VRuNiPt [Pmmm]
functional: r²SCAN
mass density: 12.95 g/cm3
average nearest-neighbor distance ⟨d$_{NN}$⟩: 2.577 Å
lattice parameter a: 3.559 Å
b: 3.726 Å
lattice constant c: 3.924 Å
average distance from the Ni site to its 12 nearest neighbors: 2.644 Å

Mg3Y3PtCoAl [P-6]
functional: GGA-PBEsol
mass density: 5.426 g/cm3
average nearest-neighbor distance ⟨d$_{NN}$⟩: 2.784 Å
lattice parameter a: 7.564 Å
lattice constant c: 3.833 Å
average distance from the Co site to its 6 nearest neighbors: 2.640 Å

Ca$_3$PbSe$_4$ [I4/mmm, #139]
functional: HSE
mass density: 4.911 g/cm3
average nearest-neighbor distance ⟨d$_{NN}$⟩: 2.986 Å
lattice parameter a: 6.018 Å
lattice constant c: 24.02 Å

Ac$_2$Y$_4$O$_8$IBr [I4/mmm, #139]
functional: r²SCAN
mass density: 6.088 g/cm3
average nearest-neighbor distance ⟨d$_{NN}$⟩: 2.430 Å
lattice parameter a: 5.726 Å
lattice constant c: 19.04 Å
average distance from the Y site to its 4 nearest neighbors: 2.197 Å

Ni$_5$In$_2$Bi [I4/mmm, #139]
functional: r²SCAN
mass density: 10.40 g/cm3
average nearest-neighbor distance ⟨d$_{NN}$⟩: 2.672 Å
lattice parameter a: 6.344 Å
lattice constant c: 5.806 Å
average distance from the Bi site to its 14 nearest neighbors: 2.848 Å

FePdPt$_2$Ni$_4$ [P$\bar{4}$m2, #115]
functional: r²SCAN
mass density: 12.92 g/cm3
average nearest-neighbor distance ⟨d$_{NN}$⟩: 2.578 Å
lattice parameter a: 3.686 Å
lattice constant c: 14.89 Å
average distance from the Pd site to its 12 nearest neighbors: 2.647 Å

FeCuSb$_2$O$_6$ [R3, #146]
functional: GGA-PBEsol
mass density: 5.787 g/cm3
average nearest-neighbor distance ⟨d$_{NN}$⟩: 1.990 Å
lattice parameter a: 5.258 Å
lattice constant c: 16.50 Å
average distance from the Sb site to its 6 nearest neighbors: 2.230 Å

AgIn$_2$H$_7$ [R$\bar{3}$m, #166]
functional: r²SCAN
mass density: 5.160 g/cm3
average nearest-neighbor distance ⟨d$_{NN}$⟩: 1.902 Å
lattice parameter a: 3.816 Å
lattice constant c: 26.37 Å
mean distance between the H site and its first-shell neighbors: 2.349 Å

Sn$_2$Hg$_3$Se$_2$Te$_3$ [Imm2, #44]
functional: GGA-PBEsol
mass density: 8.594 g/cm3
average nearest-neighbor distance ⟨d$_{NN}$⟩: 2.917 Å
lattice parameter a: 4.218 Å
b: 5.983 Å
lattice constant c: 21.13 Å
average distance from the Hg site to its 6 nearest neighbors: 2.975 Å

CsNa$_2$TaSe$_3$O [Cm, #8]
functional: HSE
mass density: 4.259 g/cm3
average nearest-neighbor distance ⟨d$_{NN}$⟩: 2.364 Å
lattice parameter a: 9.401 Å
b: 10.40 Å
lattice constant c: 6.119 Å
angle β between the conventional lattice vectors a and c: 127.0 °

Sr$_2$IrPt$_3$In$_4$ [P$\bar{4}$m2, #115]
functional: r²SCAN
mass density: 10.21 g/cm3
average nearest-neighbor distance ⟨d$_{NN}$⟩: 2.829 Å
lattice parameter a: 4.550 Å
lattice constant c: 11.09 Å
mean distance between the In site and its first-shell neighbors: 2.691 Å

CsKTeSe [P3m1, #156]
functional: HSE
mass density: 3.475 g/cm3
average nearest-neighbor distance ⟨d$_{NN}$⟩: 3.090 Å
lattice parameter a: 5.583 Å
average distance from the K site to its 6 nearest neighbors: 3.475 Å

As$_2$O$_3$ (arsenious oxide) [P2$_1$/m, #11]
functional: r2SCAN+D3(BJ)
mass density: 4.183 g/cm3
average nearest-neighbor distance ⟨d$_{NN}$⟩: 1.801 Å
lattice parameter a: 6.430 Å
b: 7.534 Å
lattice constant c: 6.765 Å
angle β between the conventional lattice vectors a and c: 106.5 °
measured: As2O3 (arsenolite, Fd-3m): density = 3.87 g/cm³ (298 K, X-ray density)

V$_2$Co [P$\bar{3}$m1, #164]
functional: r²SCAN
remark: doubtful
mass density: 7.247 g/cm3
average nearest-neighbor distance ⟨d$_{NN}$⟩: 2.488 Å
lattice parameter a: 4.123 Å
lattice constant c: 5.006 Å
average distance from the Co site to its 8 nearest neighbors: 2.519 Å

Fe3C2 [Cmcm]
functional: GGA-PBEsol
mass density: 7.686 g/cm3
average nearest-neighbor distance ⟨d$_{NN}$⟩: 1.908 Å
lattice parameter a: 2.770 Å
b: 8.943 Å
lattice constant c: 6.682 Å
average distance from the Fe site to its 4 nearest neighbors: 1.974 Å

Zr$_3$GeP [Cmcm, #63]
functional: GGA-PBEsol
mass density: 6.455 g/cm3
average nearest-neighbor distance ⟨d$_{NN}$⟩: 2.543 Å
lattice parameter a: 3.743 Å
b: 11.05 Å
lattice constant c: 9.384 Å
average distance from the Ge site to its 8 nearest neighbors: 2.888 Å